| formula | symmetry | theory | result |
|---|---|---|---|
| CdHgSTe | Pmm2 | HSE06 | calculated lowest direct band-gap energy E$_{dir}$ 0.570 eV |
| Nb$_{2}$AlC MAX phase | P6$_{3}$/mmc, No. 194 | PBEsol | V/N 14.3 Å3/atom |